Computed values

a bilayer of GaSe-type Ga2SSe (Se-Ga-Ga-S from the bottom) on GaSe-type Ga2SSe (S-Ga-Ga-Se from the bottom) in AbbA CbbC stacking, sites lettered from the bottom, anions in capitals
functional: LDA
remark: not checked against measurements
energy relative to AbbA BaaB stacking: 6.55 meV per unit cell
interlayer spacing between the facing atomic planes: 3.144 Å
interlayer shear mode of rigid layers: 13.7 cm-1
interlayer breathing mode of rigid layers: 25.0 cm-1

wurtzite aluminum nitride [P6_3mc, hexagonal], B replacing Al paired with an interstitial H atom, μ_tot(q = 0) = 1 μB, μ_tot(q = -1) = 0 μB, q = 0 in a metastable atomic configuration
functional: HSE06
remark: one charge is never the lowest (negative U); such values missed their lab check
emission width at 0 K (electron capture at charge 0): 0.59 eV
emission width at 0 K (hole capture at charge -1): 0.57 eV

breaking of the Ge-O bond in a cluster model of GeO2, Ge(OH)3-OGe(OH)3, on reaction with OH⁻ in the aqueous phase, associative path, 1 extra explicit water, 1 M etchant
functional: PBE0-D3(BJ)/SMD//B3LYP-D4
remark: this method missed its lab check; the change with temperature is unreliable; with so few waters the barrier may be far off
log10 of the Eyring rate per bond in s⁻¹ (80 °C, 1 mol/L of etchant): 8.0

the reaction CH3CH(CH3)NCH2* → CH3CH(CH3)NCH* + H* on Ni/Si-terminated NiSi(010) (axes b < a < c)
functional: RPBE//rev-vdW-DF2
activation barrier from the adsorbed reactant: 1.08 eV
energy of the transition state relative to the gas-phase reactant: -0.27 eV

extra Be atom in fluorosilicate glass (SiOF) with 7% F, charge state 0, averaged over the lowest-energy site in each cell
functional: r²SCAN
remark: the glass is a bond-switching model
Bader charge of Be: 1.77 e
net spin moment: 0.0 μB

dimerized 2×1 (100) surface of Si0.5Ge0.5 with one hydrogen atom chemisorbed on each dimer atom, band of the antisymmetric C-H stretch of CH3 bonded to N (mixed with the antisymmetric C-H stretch of CH3 bonded to C; the higher in wavenumber of 2 such; one mode per cell) at the reacting site after the step Si-H* + Hf(NEtMe)4 → Si-Hf(NEtMe)3* + HNEtMe, 1.2 nm² surface cell
functional: PBEsol
remark: not checked against measurements; one random arrangement of the alloy; the product may have lower forms
infrared intensity (per cell, field normal to the surface): 0.0 km/mol

the aqueous cleavage of the Si-N bond of Si(SiH3)(NH2)2-NHSiH3 (a cluster model of silicon-rich nitride) by HF with H3O⁺, 3 further explicit waters, etchant at 1 mol/L, its parts already together, associative path
functional: ωB97M-V/C-PCM//B3LYP-D4
remark: this method missed its lab check; the change with temperature is unreliable; probably overstates the barrier, as another protonated group would leave first; ωB97M-V's Si-N barriers are far below those from measured etch rates
log10 of the Eyring rate per bond in s⁻¹ (80 °C, 1 mol/L of preassociated etchant): 5.3

4H-SiC [P63mc], Al on Si's site next to B on C's site, 4H polytype, charge +1, spin 1/2, on the hexagonal site of Si and the quasi-cubic site of C, about Cs symmetry, nucleus: Al with 3 C at 1.93 Å and 1 B at 2.38 Å, part of the defect, 2.38 Å from the atom with the most spin
functional: PBEsol on HSE06 geometries
remark: this charge is never the stable one; probably depends on the cell's size; the isotropic part lacks core polarization
isotropic ²⁷Al hyperfine coupling a: -4.87 MHz
axial ²⁷Al hyperfine coupling b (A∥ = a + 2b): 0.82 MHz